First-principles data

Crystal  System  Theory  Remark  Result
substrate-free HfO2 film 6 cation layers thick, cut parallel to the (110) plane of the tetragonal P42/nmc crystal  H2O adsorbed on both surfaces at 4 per 26 Å² each, indexed to lattice parameters 3.6, 3.6 and 5.2 Å  one-shot HSE06 on r²SCAN+rVV10 orbitals and geometries  the same calculation in r2SCAN+rVV10 missed its lab check  surface energy (mean of both faces, relative to the crystal and free H2O at 0 K) -0.79 J/m2
a free-standing (110) film of 8 cation layers cut from monoclinic (P21/c) ZrO2  with 3 HF taken up on each face per 39 Å² cell  one-shot HSE06 on r²SCAN+rVV10 orbitals and geometries  not checked against measurements  surface energy (mean of both faces, relative to the crystal and free HF at 0 K) -0.86 J/m2; energy relative to the bulk monoclinic (P21/c) phase and free HF at 0 K -259.5 meV per cation; energy change from the bare film (per HF taken up, negative if favorable) -1.793 eV